Computed values

Within r2SCAN, a Zn atom (bonded to 4 O; 3.36 Å from the defect) at an O vacancy with one H 4.0 Å away (charge -1; as H on metal; the missing O was bonded to 2 In and 1 Ga; the metals nearest to the vacant site are Zn at 1.7 Å, In at 2.0 Å, In at 2.5 Å, Zn at 3.0 Å and Ga at 3.5 Å) in melt-quenched amorphous InGaZnO$_4$ (quench rate 270 K/ps) (remark: not checked against measurements; a learned potential made the glass; it may ionize in a larger cell; metals trap two of the electrons, and in HSE06 such forms are almost never as stable as charge +1; without the cell's charged background, about 0.2 eV higher per unit of positive charge; with the core hole its sign may differ) is found to have an initial-state Zn 1s binding energy relative to the average for zinc in the defect-free film of -0.29 eV and a Zn 1s binding energy shift in the initial-state approximation, relative to the same atom without the defect of -0.10 eV.

A Zn atom (bonded to 4 O; 3.50 Å from the defect) at interstitial H (charge +1; as a hydroxyl; nearest metals Zn at 2.3 Å, Zn at 2.5 Å, Zn at 2.5 Å, Zn at 2.6 Å and Zn at 2.7 Å) in Ga-Zn-O in the amorphous phase (Ga:Zn at. ratio 1:5) was studied in r2SCAN (remark: not checked against measurements; a learned potential made the glass; without the cell's charged background, about 0.2 eV higher per unit of positive charge; with the core hole its sign may differ), where its initial-state Zn 1s binding energy relative to the average for zinc in the defect-free film equals -0.29 eV and its Zn 1s binding energy shift in the initial-state approximation, relative to the same atom without the defect equals 0.07 eV.

Within r2SCAN, a Zn atom (bonded to 4 O; 3.85 Å from the defect) at an O vacancy (charge +2; the missing O was bonded to 2 Ga and 2 Zn; nearest metals Zn at 2.1 Å, Ga at 2.2 Å, Ga at 2.5 Å, Zn at 2.6 Å and Zn at 3.1 Å) in Ga-Zn-O in the amorphous phase (Ga:Zn at. ratio 1:2) (remark: not checked against measurements; a learned potential made the glass; includes a lasting rearrangement of the glass; without the cell's charged background, about 0.2 eV higher per unit of positive charge; with the core hole its sign may differ) is found to have an initial-state Zn 1s binding energy relative to the average for zinc in the defect-free film of -0.07 eV and a Zn 1s binding energy shift in the initial-state approximation, relative to the same atom without the defect of -0.25 eV.

A Zn atom (bonded to 4 O; 3.74 Å from the defect) at an O vacancy (charge +2; the missing O was bonded to 1 In and 2 Ga; nearest metals Ga at 2.1 Å, Ga at 2.2 Å, In at 2.8 Å, In at 3.4 Å and In at 3.5 Å) in amorphous indium gallium zinc oxide with an atomic ratio of In:Ga:Zn = 3:1:1 was studied in r2SCAN (remark: not checked against measurements; a learned potential made the glass; without the cell's charged background, about 0.2 eV higher per unit of positive charge; with the core hole its sign may differ), where its initial-state Zn 1s binding energy relative to the average for zinc in the defect-free film equals -0.13 eV and its Zn 1s binding energy shift in the initial-state approximation, relative to the same atom without the defect equals 0.12 eV.

Within r2SCAN, a Zn atom (bonded to 4 O; 3.82 Å from the defect) at an O vacancy holding one H (charge +1; as H on metal; the missing O was bonded to 1 In and 3 Zn; nearest metals Zn at 1.8 Å, In at 2.1 Å, Zn at 2.5 Å, Zn at 2.6 Å and Zn at 2.9 Å) in In-Zn-O in the amorphous phase (In:Zn at. ratio 1:3) (remark: not checked against measurements; a learned potential made the glass; without the cell's charged background, about 0.2 eV higher per unit of positive charge; with the core hole its sign may differ) is found to have an initial-state Zn 1s binding energy relative to the average for zinc in the defect-free film of 0.11 eV and a Zn 1s binding energy shift in the initial-state approximation, relative to the same atom without the defect of 0.12 eV.

Within r2SCAN, a Zn atom (bonded to 3 O; to 4 O without the defect; 1.36 Å from the defect) at an O vacancy with one H 4.2 Å away (charge -1; as H on metal; the missing O was bonded to 1 Ga and 3 Zn; the metals nearest to the vacant site are Zn at 1.4 Å, Zn at 1.4 Å, Zn at 1.6 Å, Zn at 3.4 Å and Zn at 3.4 Å) in amorphous indium gallium zinc oxide with an atomic ratio of In:Ga:Zn = 1:3:6 (remark: not checked against measurements; a learned potential made the glass; metals trap two of the electrons, and in HSE06 such forms are almost never as stable as charge +1; without the cell's charged background, about 0.2 eV higher per unit of positive charge; with the core hole its sign may differ) is found to have an initial-state Zn 1s binding energy relative to the average for zinc in the defect-free film of 0.23 eV and a Zn 1s binding energy shift in the initial-state approximation, relative to the same atom without the defect of 0.89 eV.

Within r2SCAN, a Zn atom (bonded to 4 O; 3.61 Å from the defect) at an O vacancy (charge 0; the missing O was bonded to 3 Ga; nearest metals Ga at 1.5 Å, Ga at 1.9 Å, Ga at 2.1 Å, Zn at 3.2 Å and Zn at 3.6 Å) in Ga-Zn-O in the amorphous phase (Ga:Zn at. ratio 1:1) (remark: not checked against measurements; a learned potential made the glass; includes a lasting rearrangement of the glass; with the core hole its sign may differ) is found to have an initial-state Zn 1s binding energy relative to the average for zinc in the defect-free film of -0.05 eV and a Zn 1s binding energy shift in the initial-state approximation, relative to the same atom without the defect of -0.04 eV.

Within r2SCAN, a Zn atom (bonded to 4 O; to 5 O without the defect; 2.51 Å from the defect) at an O vacancy with one H 3.9 Å away (charge -1; as H on metal; the missing O was bonded to 1 In, 2 Ga and 1 Zn; the metals nearest to the vacant site are Ga at 1.8 Å, In at 2.0 Å, In at 2.2 Å, Zn at 2.5 Å and In at 3.2 Å) in amorphous indium gallium zinc oxide with an atomic ratio of In:Ga:Zn = 1:2:1 (remark: not checked against measurements; a learned potential made the glass; the structure isn't a minimum in HSE06; metals trap two of the electrons, and in HSE06 such forms are almost never as stable as charge +1; without the cell's charged background, about 0.2 eV higher per unit of positive charge; with the core hole its sign may differ) is found to have an initial-state Zn 1s binding energy relative to the average for zinc in the defect-free film of 0.00 eV and a Zn 1s binding energy shift in the initial-state approximation, relative to the same atom without the defect of -0.28 eV.